r2SCAN+rVV10 on rescaled r2SCAN geometries predicts that the bound C–vacancy pair, with the vacancy on the Ni site, in trinickel silicide (Pm3̄m, #221) (remark: not checked against measurements) has a log10 of the vacancies per host atom needed to trap half of the C (100 °C) of -8.6, a log10 of the vacancies per host atom needed to trap half of the C (400 °C) of -5.2 and a log10 of the vacancies per host atom needed to trap half of the C (800 °C) of -3.7.

r2SCAN-D4//PBE0-D3(BJ) predicts that the gas-phase reaction PH2I → PH2 + I has a bond dissociation enthalpy at 298 K of 203.4 kJ/mol.

ωB97M-V//ωB97X-D3(BJ) gives the protolytic elimination of HN(CH₃)₂ from SiH₃N(CH₃)₂ + HCOOH to form SiH₃OCHO in the gas phase a reaction enthalpy at 298 K of -32.9 kJ/mol, a Gibbs energy of reaction at 100 °C and 1 bar of -31.7 kJ/mol, a Gibbs energy of reaction at 200 °C and 1 bar of -31.5 kJ/mol, a Gibbs energy of reaction at 300 °C and 1 bar of -31.3 kJ/mol and a Gibbs energy of reaction at 400 °C and 1 bar of -31.2 kJ/mol.

ωB97M-V//ωB97X-D3(BJ) predicts that the gas-phase dissociative electron attachment e⁻ + Hf(SMe)4 → Hf(SMe)3 + SMe⁻ (remark: not checked against measurements) has a thermochemical threshold energy at 0 K of 2.20 eV.

optB88-vdW//r2SCAN+rVV10 gives the reaction Hf(NO3)4 → HfN4O12* (with its ring open) at a full inhibitor layer of acetic acid (bound by AcOH → C2H3O2* + ½ H2; 6.7 per nm²), less one molecule per cell, on clean Cu(111) surface (1.48 nm² cell) (remark: not checked against measurements; the inhibitors move aside, over an unknown barrier; the top may be a constrained point on the way into the layer) a transition-state energy (relative to the separated reactants) of -0.40 eV and an activation barrier (from the adsorbed state) of 0.56 eV.

PW6B95-D3(BJ)//ωB97X-D3(BJ) predicts that the gas-phase protolysis Pt(MeCp)(CH3)3 + CH3CH(CH3)OH → Pt(CH3CH(CH3)O)(MeCp)(CH3)2 + CH4 (remark: the same calculation in ωB97M-V missed its lab check on transition metals' reaction enthalpies) has a reaction enthalpy at 298 K of 16.8 kJ/mol.

HSE predicts that a Li_Ga center in wurtzite gallium mononitride (charge -1, spin 1/2, about C3v symmetry, nucleus: Ga with 4 N at 1.95 to 1.96 Å, 2.97 Å from the atom with the most spin) (remark: the isotropic part lacks core polarization) has an isotropic ⁶⁹Ga hyperfine coupling a of -4.79 MHz and an axial ⁶⁹Ga hyperfine coupling b (A∥ = a + 2b) of 0.33 MHz.

a mean-field microkinetic model on RPBE//rev-vdW-DF2 (worse than guessing on published processes) predicts that thermal-mode ALD Ru on Ru(0001) (precursor: Ru(CH₂CHCHCH₂)(CO)₃, co-reactant: CH₃CH₂OH) (doses: 10 Pa for 2 s then 100 Pa for 10 s, with 5 s purges) (remark: this model missed its lab check; the precursor already loosens a ligand as it lands; the model has no sink for the precursor's carbon, so any that stays limits growth; no growth of Ru, with solid C favoured; that may be false, as this functional puts deposition too far uphill) has a net Ru growth per cycle (100 °C) of 0.00 atoms/nm², a net Ru growth per cycle (200 °C) of 0.00 atoms/nm², a net Ru growth per cycle (300 °C) of 0.00 atoms/nm² and a net Ru growth per cycle (400 °C) of 0.00 atoms/nm².